Computed values

Q: What does r2SCAN meta-GGA give for cesium tetraiodomercurate (P21/m)?
A: The calculated density is 4.58 g cm⁻³, the ΔE vs. competing phases is -7 meV per atom and the cohesive energy per atom is 2.19 eV per atom.

Task: estimate the r2SCAN meta-GGA result for Ti2Fe2NiSi (Ama2).
Answer: magnetic moment 0.4 μB/atom

Task: estimate the r2SCAN+rVV10 result for Bi2GaTe2Br5 (P-1).
Answer: cell volume per atom 33 A^3/atom

Task: estimate the r2SCAN+rVV10 result for Ca2Y2Te5 (P-3m1).
Answer: cell volume per atom 33 A^3/atom